Task: estimate the PBE result for Li<sub>3</sub>AuS<sub>2</sub> in Ibam.
Answer: net magnetic moment 0.00 μB per atom

Q: What does HSE06 give for Ca<sub>4</sub>IrO<sub>6</sub> in R-3c?
A: The calculated least direct gap is 1.39 eV and the density is 5.31 g/cm³.

Task: estimate the r²SCAN+U result for Ba<sub>2</sub>CoSbO<sub>6</sub> in C2/m.
Answer: net magnetic moment 0.00 μB per atom

Task: estimate the r²SCAN result for Li<sub>3</sub>GdSb<sub>2</sub> in P-3m1.
Answer: volume 21.6 Å³ per atom

Q: What does r²SCAN give for Rb<sub>3</sub>SbAs<sub>6</sub> in R3?
A: The formation energy is -0.41 eV per atom.

Task: estimate the PBE result for Co<sub>3</sub>Ru<sub>6</sub>Ga<sub>7</sub> in P4/mmm.
Answer: formation energy -0.21 eV per atom

Task: estimate the r²SCAN result for CrO(OH) in Pmn2<sub>1</sub>.
Answer: net magnetic moment 0.00 μB per atom

In the lab, W3O8 (monoclinic) shows a formation enthalpy of -2274 kJ/mol (298 K).
Task: estimate the r²SCAN result for W3O8 in Cmmm.
Answer: formation energy -2.23 eV per atom

Experimentally, CuSCN (phase not stated) has a density of 2843 kg/m³ (298 K).
Task: estimate the r²SCAN result for 2H β-CuSCN.
Answer: density 2.98 g/cm³, energy above competing phases 282 meV/atom and cohesive energy 4.68 eV/atom

Q: What does r²SCAN give for RbTaB<sub>2</sub>O<sub>6</sub> in Cmcm?
A: The calculated band gap is 3.98 eV.

Measurements on YVO4 (I41/amd) find a density of 4.22 g/cm³ (298 K).
Task: estimate the r²SCAN result for YVO4 in I41/amd.
Answer: density 4.24 g/cm³, energy above competing phases -200 meV/atom and cohesive energy 6.65 eV/atom

Task: estimate the r²SCAN result for LuUF<sub>6</sub> in P2<sub>1</sub>/m (remark: the magnetic order is undecided).
Answer: largest atomic moment 2.53 μB, magnetisation 0.34 T and lead of parallel spins over the best other order 0.0 meV per magnetic atom